Computed values

rev-vdW-DF2 predicts that SiH3Cl adsorbate on tetragonal MoSi2(112) (Si termination) precovered with PF3 at 4.0 nm⁻² (1.24 nm² cell) (remark: an adsorbed state may be short-lived; the layer has a lower arrangement that the search missed; the search may have missed a lower arrangement of the layer) has a Si–H bond length in the adsorbate of 1.49 Å and a Si–Cl bond length in the adsorbate of 2.08 Å.
rev-vdW-DF2 gives Si3H8* on Si-terminated NiSi2(111) precovered with 15.6 Si*/nm² (1.15 nm² cell) a Si–H bond length in the adsorbate of 1.50 Å and an intra-adsorbate Si–Si bond length of 2.35 Å.